## monoclinic ZrO2 in P21/c, C on O's site next to Ge on Zr's site, charge +4, at a 3-fold site of O, C1 symmetry
RPBE at r2SCAN's lattice results
average C–O bond length over 2 bonds to the defect C: 1.279 Å